DFT results

crystal & symmetry & method & result \\
\hline
monoclinic Pd3Ag2As2 & C2/m, no. 12 & r2SCAN & unscreened Drude plasma energy 4.25 eV; minimum unscreened plasma energy over polarizations 3.27 eV; plasmonic figure of merit −ε′/ε″ at 633 nm 0.41; solar absorptivity of the opaque material 40 %; luminous transmittance of a 10 nm thick film 33 %; spectral extent of optical hyperbolicity 0.00 eV \\
tetragonal Ca2MgPd & P4/mmm, no. 123 & r2SCAN & unscreened Drude plasma energy 5.40 eV; minimum unscreened plasma energy over polarizations 5.31 eV; lowest plasmon excitation energy 9.54 eV; plasmonic figure of merit −ε′/ε″ at 633 nm 1.7; solar absorptivity of the opaque material 27 %; luminous transmittance of a 10 nm thick film 55 % \\
cubic LaYIn2 & Fm-3m, no. 225 & r2SCAN & unscreened Drude plasma energy 3.65 eV; lowest plasmon excitation energy 10.27 eV; plasmonic figure of merit −ε′/ε″ at 633 nm 0.27; solar absorptivity of the opaque material 39 %; luminous transmittance of a 10 nm thick film 21 %; average interband contribution to Im(ε) in the 800–2500 nm range 34 \\
orthorhombic NbAl2 & Cmmm, no. 65 & r2SCAN & unscreened Drude plasma energy 4.21 eV; minimum unscreened plasma energy over polarizations 4.14 eV; lowest plasmon excitation energy 17.80 eV; solar absorptivity of the opaque material 46 %; luminous transmittance of a 10 nm thick film 29 %; spectral extent of optical hyperbolicity 0.00 eV \\
tetragonal Ti2Pd3Zn & P4mm, no. 99 & r2SCAN & unscreened Drude plasma energy 3.19 eV; minimum unscreened plasma energy over polarizations 2.22 eV; lowest plasmon excitation energy 11.42 eV; solar absorptivity of the opaque material 49 %; luminous transmittance of a 10 nm thick film 25 %; spectral extent of optical hyperbolicity 0.00 eV \\
tetragonal Y2CuZn7 & P-4m2, no. 115 & r2SCAN & unscreened Drude plasma energy 6.04 eV; minimum unscreened plasma energy over polarizations 5.48 eV; lowest plasmon excitation energy 13.07 eV; plasmonic figure of merit −ε′/ε″ at 633 nm 1.6; solar absorptivity of the opaque material 28 %; luminous transmittance of a 10 nm thick film 51 % \\
monoclinic Sr3Ga3Al & C2/m, no. 12 & r2SCAN & unscreened Drude plasma energy 2.12 eV; minimum unscreened plasma energy over polarizations 1.67 eV; lowest plasmon excitation energy 11.57 eV; solar absorptivity of the opaque material 47 %; luminous transmittance of a 10 nm thick film 27 %; spectral extent of optical hyperbolicity 0.00 eV \\
Mg6Pd2Sn & Immm & r2SCAN & unscreened Drude plasma energy 4.25 eV; minimum unscreened plasma energy over polarizations 3.92 eV; lowest plasmon excitation energy 10.05 eV; plasmonic figure of merit −ε′/ε″ at 633 nm 0.98; solar absorptivity of the opaque material 25 %; luminous transmittance of a 10 nm thick film 25 % \\